[r²SCAN+rVV10] C12H10O4PbS2 (space group C2/c): average Pb Bader charge = 1.24 e, average H Bader charge = 0.09 e, average C Bader charge = 0.26 e, average O Bader charge = -1.22 e, average S Bader charge = -0.17 e
[r²SCAN] niobium (space group Fd-3m): bulk modulus B = 176 GPa [measured: Nb (bcc, Im-3m): bulk modulus 170.2 GPa]
[r²SCAN+rVV10] C18H8B2N4O4 (space group P-1): ratio of bulk modulus to shear modulus = 2.40, P-wave velocity V_P = 3.59 km s⁻¹, transverse elastic wave velocity v_t = 1.86 km s⁻¹, Debye-averaged speed of sound = 2.08 km s⁻¹, Debye temperature (Θ_D) = 279 K, κ_ph,min = 0.83 W/m·K
[r²SCAN+rVV10] C14H16CuN6S2 (space group Cmc21): density = 1.60 g/cm^3